Formula, Symmetry, Functional, Average Drude plasma frequency [eV]
Bi₃S₄ (bismuth sulfide), "R-3m, No. 166", "r2SCAN, from the Fermi surface", 2.87
Li₃Pd₄Be₁₆Al intermetallic, "P-43m, No. 215", "r2SCAN, from the Fermi surface", 3.78
Sr₂HfTaO₆ (strontium hafnium tantalum oxide), "P2₁/c, No. 14", "r2SCAN+rVV10, from the Fermi surface", 3.49
Ti₆Al₂O (titanium aluminum oxide), "P-3m1, No. 164", "r2SCAN, from the Fermi surface", 1.49
TiW, Fd-3m, "r2SCAN, from the Fermi surface", 6.49
CsHo₂Te₃ (cesium holmium telluride), "P6₃/mmc, No. 194", "r2SCAN, from the Fermi surface", 2.75
CoAl₄ intermetallic, "Cmmm, No. 65", "r2SCAN, from the Fermi surface", 4.68
TaAlB₄ (tantalum aluminum boride), "P6/mmm, No. 191", "r2SCAN, from the Fermi surface", 4.91
Li3Ga3Ge, P-4m2, "r2SCAN, from the Fermi surface", 1.73
tetragonal rhenium disilicide, -, "r2SCAN, from the Fermi surface", 6.45
eta′-Sn₅Cu₆, -, "r2SCAN, from the Fermi surface", 5.76
Sr₂CaGa₈ intermetallic, "Immm, No. 71", "r2SCAN, from the Fermi surface", 3.85